K2 O5 P2 [P-1, #2] was studied in DFT-HSE06, where its computed smallest valence-to-conduction band separation at the same k-point equals 7.12 eV.
As2 Mn3 [Pn-3m, #224] was studied in DFT-HSE06, where its computed smallest valence-to-conduction band separation at the same k-point equals 1.82 eV.
Within DFT-HSE06, Ag1 Br6 Cs2 P1 [Fm-3m, #225] is found to have a computed smallest valence-to-conduction band separation at the same k-point of 2.29 eV.
FeAuSe2 [I-42d] was studied in r2SCAN+rVV10, where its computed smallest valence-to-conduction band separation at the same k-point equals 0.62 eV.